Simulation summary

| compound | symmetry | system | method | remark | specific surface energy [J/m^2] |
|---|---|---|---|---|---|
| BaTb2Rh3Ir3 (0001) surface | P-3m1 | differently terminated | r2SCAN | - | 0.8 |
| Cs2GaAlTe4 | C2 | (130) surface | r2SCAN | - | 0.1 |
| SrWN2 (0001) surface | P63/mmc | - | r2SCAN | - | 1.1 |
| Zr6Sn2C5 (0001) surface | P-3m1 | - | r2SCAN | - | 0.9 |
| Na4Ta3B8 (0001) surface | P-3m1 | - | r2SCAN | - | 0.2 |
| ScCo2 | Fd-3m | (331) surface | r2SCAN | - | 2.1 |
| MgIn2SiP4 (110) surface | Pc | - | r²SCAN+rVV10 | - | 0.8 |
| CuAl3PN5 (111) surface | C2221 | - | r²SCAN+rVV10 | may be polar | 2.7 |
| IrAg53Au6Zn20 | R3m | (0001) surface | r2SCAN | - | 0.9 |
| MgTiGa2B3 (0001) surface | P-3m1 | - | r2SCAN | - | 0.4 |
| CaPb3 (111) surface | Pm-3m | - | r2SCAN | - | 0.5 |
| In8Bi (11-20) surface | P-31m | - | r²SCAN+rVV10 | perhaps lowered by a distortion | 0.5 |
| AgCuGaAlS4 (211) surface | I-4 | - | r²SCAN+rVV10 | - | 0.8 |
| Cu2NiAl (114) surface | I4/mmm | non-spin-polarized | PBEsol | - | 1.9 |
| PbCdBr4 (001) surface | P2/c | - | r²SCAN+rVV10 | perhaps lowered by a distortion | 0.2 |
| Ti3SnC2 MAX phase (10-10) surface | P63/mmc | - | r2SCAN | - | 1.9 |
| BeSb2 (111) surface | C2/c | - | r²SCAN+rVV10 | may be polar | 0.8 |
| Re3Ir4 | P63/m | (21-31) surface | r2SCAN | - | 3.4 |
| BaCu3O4 (121) surface | Cmmm | - | r²SCAN+U+rVV10 | - | 1.1 |
| Lu2Th(CN2)5 (100) surface | Pmmm | - | r2SCAN | - | 0.7 |
| Cu2Ge2WSe4S4 | P-42m | (103) surface | r2SCAN | may be polar | 0.4 |
| CaY2Te4 | Pnma | (101) surface | r²SCAN+rVV10 | perhaps lowered by a distortion | 0.5 |
| YRh3 (10-11) surface | P63/mmc | - | r2SCAN | - | 2.0 |
| Lu2AgZn (331) surface | Fm-3m | - | r2SCAN | - | 1.4 |
| Ni8Al2Si (102) surface | P4/mmm | - | r2SCAN | - | 2.3 |
| LuAgS2 | Pnma | (010) surface | r2SCAN | - | 0.7 |
| Be2Zn3Al5As5Te5 (111) surface | P2221 | - | r2SCAN | may be polar | 0.7 |
| Ga32As31 (100) surface | P-43m | - | r²SCAN+rVV10 | - | 1.0 |
| EuGa14SiAs16 | I-42m | (211) surface | r2SCAN | - | 0.7 |
| marcasite-type RuAs2 | Pnnm | (110) surface | r2SCAN | - | 1.6 |
| Ba3Ti3O6(BO3)2 | P-62m | (10-11) surface | r2SCAN | may be polar | 1.2 |
| Zr6Pd16Si7 (211) surface | Fm-3m | - | r2SCAN | - | 1.8 |